First-principles data

Q: What does r²SCAN+rVV10 on rescaled r²SCAN geometries give for the V_Ni–F complex in trinickel aluminide (Ni₃Al) (Pm3̄m) (F neighboring 1 Al and 2 Ni, vacancy creation included, reference states: F₂(g) for added F, elemental nickel for removed Ni) (remark: not checked against measurements; run without spin, though r2SCAN would give the crystal moments)?
A: The solution energy without ZPE correction is 0.00 eV and the solution energy with zero-point vibrational energy (ZPVE) evaluated at the r2SCAN level is 0.01 eV.

Q: What does r²SCAN on r²SCAN+rVV10 geometries give for one HCl molecule in low-density a-SiO₂ (lowest-energy site in one cell, centered 3.27 Å from the nearest atom of the pristine glass, shortest contact H–O 2.00 Å) (remark: not checked against measurements; the glass is a bond-switching model)?
A: The solution energy E_sol (gas-phase reference, negative = bound) is -0.20 eV.

Q: What does PBEsol on r²SCAN geometries give for a gallium-for-scandium substitution (Ga_Sc) in scandium trialuminide (Al₃Sc) (Pm3̄m) (remark: not checked against measurements)?
A: The solution energy of Ga relative to bulk Ga and bulk Sc is 2.70 eV.

Task: estimate the rev-vdW-DF2 on r²SCAN+rVV10 geometries result for one NH3 molecule in amorphous SiN:H network in which H makes up 20% of the atoms (Si₄₄N₆₂H₂₆ cell) (lowest-energy site in one cell, centered 2 Å from the nearest atom of the pristine glass, shortest contact N–H 1.86 Å) (remark: not checked against measurements; the glass is a bond-switching model; for the intact gas, which may also react with the glass).
Answer: solution energy E_sol (gas-phase reference, negative = bound) -0.73 eV

Task: estimate the PBEsol on r²SCAN geometries result for Cu on N's site in MoN (Pnma) (remark: not checked against measurements; the perfect host can distort, which makes this less sure).
Answer: defect formation energy of dissolved Cu, chemical potentials set by bulk Cu and N₂ 4.62 eV

Task: estimate the r²SCAN on r²SCAN+rVV10 geometries result for one H2 molecule in x = 1.75 composition of a-SiOₓ modeled by Si₄₀O₇₀ (lowest-energy site in one cell, centered 3.08 Å from the nearest atom of the pristine glass, shortest contact H–O 2.73 Å) (remark: not checked against measurements; the glass is a bond-switching model).
Answer: solution energy E_sol (gas-phase reference, negative = bound) -0.05 eV

Q: What does optB86b-vdW on r²SCAN geometries give for titanium on a lattice site (Ti_Mo) in molybdenum (Mo) (Im3̄m) (remark: not checked against measurements)?
A: The E_sol(Ti) vs. bulk Ti is -0.91 eV.

Task: estimate the r2SCAN result for a single K interstitial in amorphous sp² BN (charge q = +1, E_F − E_VBM = E_g/2, mean of the per-cell minimum-energy sites) (remark: not checked against measurements; the glass is a bond-switching model; the guest binds to a flaw of the glass in some cells; the glass settled further in some cells).
Answer: incorporation energy with respect to bulk K -2.01 eV and solution energy referenced to the isolated K atom -2.86 eV

Task: estimate the r²SCAN+rVV10 on rescaled r²SCAN geometries result for interstitial N in CuAl2 (I4/mcm) (most stable site, N next to 4 Al, N taken from NH3 with release of H2) (remark: not checked against measurements).
Answer: solution energy without ZPE correction -0.56 eV and solution energy with zero-point vibrational energy (ZPVE) evaluated at the r2SCAN level -0.98 eV

Task: estimate the r2SCAN result for Cu on B's site in ZrB2 (P6/mmm) (remark: not checked against measurements; may not be converged with the cell's size).
Answer: solution energy of Cu relative to bulk Cu and bulk B 2.38 eV

Q: What does optB86b-vdW on r²SCAN geometries give for an aluminum interstitial (Alᵢ) in ditungsten nitride (W₂N) (I4₁/amd) (remark: not checked against measurements; the host's order may not be its lowest; a lower, wholly distorted structure isn't counted; it pushes an atom of N off its site)?
A: The E_sol(Al) vs. bulk Al is 6.10 eV.

Task: estimate the RPBE on r²SCAN geometries result for a ruthenium interstitial (Ruᵢ) in tantalum disilicide (TaSi₂) (P6₂22) (remark: not checked against measurements).
Answer: E_sol(Ru) vs. bulk Ru 2.54 eV

Task: estimate the RPBE on rescaled r²SCAN geometries result for a chlorine interstitial (Clᵢ) in ScAl (Pm3̄m) (energetically preferred site, Cl with 2 Al and 4 Sc neighbors, HCl as the Cl source, H₂ released) (remark: not checked against measurements).
Answer: solution energy without ZPE correction 2.17 eV and solution energy with zero-point vibrational energy (ZPVE) evaluated at the r2SCAN level 2.18 eV

Q: What does r²SCAN+rVV10 on rescaled r²SCAN geometries give for O trapped at a vacancy in Cu (Fm-3m) (O next to 4 Cu, including the vacancy's formation, O taken from H2O with release of H2) (remark: not checked against measurements)?
A: The solution energy without ZPE correction is 2.80 eV and the solution energy with zero-point vibrational energy (ZPVE) evaluated at the r2SCAN level is 2.55 eV.